DFT results

Compound & Space group & System & Functional & Theoretical bandgap [eV] & measured \\
\hline
wurtzite ZnSe & P63mc & at 1 GPa & PBE0 & 3.1 & ZnSe (wurtzite, P63mc) at ambient pressure: band gap = 2.8 eV (300 K, direct) \\